First-principles data

formula; space group; theory; result
C7H5Br2O2Re; P2_1/m, monoclinic; r2SCAN+rVV10; "distance to the convex hull 222 meV atom⁻¹; cohesive energy per atom 5.10 eV per atom; density ρ 3.40 g cm⁻³; SOC-corrected formation energy -0.251 eV per atom"
Ba4Pd intermetallic; P2/m, monoclinic; r2SCAN+rVV10; "⟨q_Bader⟩(Ba) 0.47 e; ⟨q_Bader⟩(Pd) -1.86 e"